KYCoCl6 (P312); PBEsol+SOC; magnetic moment 0.33 μ_B/atom
PtNO2F6 (Cmmm), 8 GPa; rev-vdW-DF2; magnetic moment 0.10 μ_B/atom
Mn5FeCo4 (P4/mmm); rev-vdW-DF2+SOC; magnetic moment 1.89 μ_B/atom
Co2PdSiO4 (Fmm2), biaxially strained by +3% in the (001) plane; LDA+U; magnetic moment 0.75 μ_B/atom
C4H8CuN2O4 (P21/c), at 4 GPa; HSE06+D3; magnetic moment 0.05 μ_B/atom
BaCrF6 (Fm-3m), parallel spins; r2SCAN; magnetic moment 0.25 μ_B/atom
FeCo3Ni3 (I4mm); SCAN+rVV10; magnetic moment 1.46 μ_B/atom
Ru6Cu2IrCo6 (Cm), uniaxial strain ∥ [001]: -1.6%; HSE06 (remark: not the ground state); magnetic moment 1.43 μ_B/atom
MnFeZrGe2 (I-4m2), at 1.5 GPa; LDA; magnetic moment 0.68 μ_B/atom
L12 Fe3Ga, uniaxial strain ∥ [111]: +1.5%; HISS (remark: doubtful: the cells may be in different spin or electronic states, so their differences needn't come from the stated change); magnetic moment 2.03 μ_B/atom
MoTlOCl4 (C2), uniaxial strain ∥ [001]: +3%; LDA; magnetic moment 0.14 μ_B/atom
TiScBr6 (R-3), lattice fixed to that of TiGaBr6; r2SCAN; magnetic moment 0.12 μ_B/atom
MoFeGa (Imm2), parallel spins; PBEsol; magnetic moment 0.00 μ_B/atom
MnFeGe (Pmmn), biaxially strained by +1.6% in the (001) plane; SCAN+rVV10; magnetic moment 1.76 μ_B/atom
PtPd3Ni4 (I4/mmm); rMS-RPBEl; magnetic moment 0.59 μ_B/atom
Heusler NbCo2Al (Fm-3m); LDA; magnetic moment 0.43 μ_B/atom; vs expt.: saturation moment per atom 0.338 μB (at 4.2 or 5 K)